crystal, symmetry, case, functional, E_vac − E_F [eV]
Rh₈Zn₅B₄(130) surface, "Cmmm, orthorhombic", "outermost layer Zn, subsurface Zn and Rh", r2SCAN meta-GGA, 4.70
ordered CaIn₄.₅Ga₀.₅(100) surface, "P4/mmm, tetragonal", "outermost layer Ca₂In₃Ga, subsurface 6 In", r2SCAN meta-GGA, 3.30